Calculated properties

We ran MS-PBEl on Pb$_\text{Zr}$ in Hf$_{2}$ZrNbN$_{4}$ (R$\bar{3}$m, No. 166) (on 1 of 4 sublattice sites) and found that its density of states within about 0.4 eV of the Fermi level is 0.327 states/eV per atom.

We ran mBEEF on neutral V$_\text{Al}$ in Ca$_{2}$AlO$_{4}$ (I4/mmm, No. 139) (calculated in a cell of 35 atoms) and found that its density of states within about 0.4 eV of the Fermi level is 0.678 states/eV per atom.

When As substituting for Sn (6-fold site) in Au6AgSn8 (R-3) (1 in 16) is calculated with MS-PBEl, the density of states within about 0.4 eV of the Fermi level is 0.394 states/eV per atom.

We ran TM on HfTa$_{3}$C$_{2}$As$_{2}$ (P3m1, No. 156) and found that its density of states within about 0.4 eV of the Fermi level is 0.266 states/eV per atom.

When Br$_\text{Se}$ (site 4 of 4) in Ta$_{2}$NbMoSe$_{8}$ (Imm2, No. 44) (on 1 of 16 sublattice sites) is calculated with r2SCAN+D3(BJ) (remark: doubtful: the cells may differ in a second way, such as a distortion that only some of them made, so their differences needn't come from the stated change), the density of states within about 0.4 eV of the Fermi level is 0.470 states/eV per atom.

When a freestanding sheet of InSb$_{2}$Te$_{4}$ is calculated with GGA-PBEsol, the density of states within about 0.4 eV of the Fermi level is 0.375 states/eV per atom.

We ran GGA-PBEsol on Mo$_\text{Ta}$ in Ti$_{2}$TaRuAl$_{4}$ (Pmm2, No. 25) (on 1 of 4 sublattice sites) and found that its density of states within about 0.4 eV of the Fermi level is 0.676 states/eV per atom.

When Se$_\text{Te}$ (next to 2 Mo and 1 V) in V$_{2}$WMoTe$_{8}$ (Pmm2, No. 25) (on 1 of 16 sublattice sites) is calculated with GGA-PBEsol, the density of states within about 0.4 eV of the Fermi level is 0.678 states/eV per atom, the net spin moment of the cell is 0.000 μB and the largest spin moment on one atom is 0.000 μB.

When Ag substituting for Ta (3-fold site) in TaN (P-62m) (5.56% Ag) is calculated with MS-B86bl, the density of states within about 0.4 eV of the Fermi level is 0.198 states/eV per atom.

When Mn$_{2}$Co$_{2}$Ni$_{5}$ (C2/m, No. 12) is calculated with r²SCAN, the density of states within about 0.4 eV of the Fermi level is 0.758 states/eV per atom, the spin polarisation near the Fermi level is -61.72 % and the largest spin moment on one atom is 3.621 μB.

When Hg$_\text{Al}$ (site 1 of 2) in Ta$_{2}$Ru$_{5}$Al$_{3}$ (P$\bar{1}$, No. 2) (on 1 of 9 sublattice sites) is calculated with mBEEF, the density of states within about 0.4 eV of the Fermi level is 0.405 states/eV per atom.

We ran v2-sregTM on AuAgIn (I4mm, No. 107) and found that its density of states within about 0.4 eV of the Fermi level is 0.326 states/eV per atom.

We ran DFT-LDA on W2Pd3Pt3 (C222) and found that its density of states within about 0.4 eV of the Fermi level is 0.626 states/eV per atom.

When Sr$_{6}$CuAg$_{5}$Zn$_{6}$ (P$\bar{6}$2m, No. 189) is calculated with r²SCAN, the density of states within about 0.4 eV of the Fermi level is 0.608 states/eV per atom and the energy of mixing from SrAgZn and SrCuZn in the P-62m structure is -6.714 meV/atom.

We ran optPBE-vdW on neutral Sn$_\text{i}$ in Cu$_{2}$FeSnS$_{4}$ (P$\bar{4}$2m, No. 111) (calculated in a cell of 32 atoms) and found that its density of states within about 0.4 eV of the Fermi level is 0.438 states/eV per atom, its spin polarisation near the Fermi level is -5.84 %, its net spin moment of the cell is 1.824 μB and its largest spin moment on one atom is 3.096 μB.

When neutral S$_\text{i}$ in Hf$_{3}$ZrS$_{7}$Te (Pm, No. 6) (calculated in a cell of 24 atoms) is calculated with r2SCAN+D3(BJ) (remark: doubtful: the average over energy may be far from the value at the Fermi level itself, and can even change the other way), the density of states within about 0.4 eV of the Fermi level is 0.114 states/eV per atom.

When Li$_\text{Zn}$ (6-fold site) in YNiZn$_{4}$ (P$\bar{6}$m2, No. 187) (on 1 of 24 sublattice sites) is calculated with BEEF-vdW, the density of states within about 0.4 eV of the Fermi level is 0.563 states/eV per atom.

When L12 TiPt3 (Pm-3m) is calculated with GGA-PBEsol, the density of states within about 0.4 eV of the Fermi level is 0.758 states/eV per atom.

When Y$_\text{Ta}$ in B1 TaC (on 1 of 16 sublattice sites) is calculated with r2SCAN+SOC, the density of states within about 0.4 eV of the Fermi level is 0.310 states/eV per atom.

We ran HSE on Y$_{5}$Sc$_{3}$C$_{2}$N$_{2}$S$_{4}$ (Cm, No. 8) and found that its density of states within about 0.4 eV of the Fermi level is 0.212 states/eV per atom and its energy of mixing from Y4CNS2 and Sc4CNS2 in the P2/m structure is 32.84 meV/atom.

We ran HSE on neutral V$_\text{Pd}$ in Pt$_{2}$PdZn$_{4}$ (I4/mmm, No. 139) (calculated in a cell of 28 atoms) and found that its density of states within about 0.4 eV of the Fermi level is 0.205 states/eV per atom.

When a neutral Y vacancy in Mg3YPd4 (P4/mmm) (32-atom cell) is calculated with GGA-PBEsol, the density of states within about 0.4 eV of the Fermi level is 0.376 states/eV per atom.

We ran r2SCAN+SOC on Ba2MgAl7 (P-4m2) and found that its density of states within about 0.4 eV of the Fermi level is 0.268 states/eV per atom.

We ran HSE on neutral V$_\text{Ni}$ (site 1 of 3) in Fe$_{3}$Co$_{4}$Ni$_{5}$ (P2/m, No. 10) (calculated in a cell of 24 atoms) and found that its density of states within about 0.4 eV of the Fermi level is 0.319 states/eV per atom, its spin polarisation near the Fermi level is -36.69 %, its net spin moment of the cell is 39.33 μB and its largest spin moment on one atom is 3.336 μB.